The reaction OH* + BuSH → SBu* + H2O (BuSH = butanethiol) on SiOCH model surface of methylated a-SiO2 (2.8 Si-CH3/nm², 1.4 OH/nm²) (10 Pa gas pressure, 1.45 nm² cell) was studied in transition-state theory on r2SCAN+rVV10 (remark: this method missed its lab check on sticking probabilities; one patch of a glass that a learned potential made; the slab may have a lower form; with estimated vibrations), where its Arrhenius activation energy at 250 °C, relative to the adsorbed state equals 1.63 eV, its log₁₀ of the Arrhenius prefactor for the surface reaction starting from the adsorbed state, in s⁻¹, at 250 °C equals 11.5, its log k (base 10, k in s⁻¹) for the surface reaction from the adsorbed state at 250 °C equals -4.2, its log10 of the reverse rate constant in s⁻¹ at 250 °C equals 4.1 and its log10 of the reaction probability per surface collision at 250 °C equals -15.0.